Simulation summary

a single Fe adatom at a B step (with a triangular microfacet) of Pd(111)
functional: RPBE
remark: the adatom is metastable, as it's lower once it enters or rearranges the surface; the slab's magnetism may be an artefact
energy at the step's foot relative to the terrace: -0.774 eV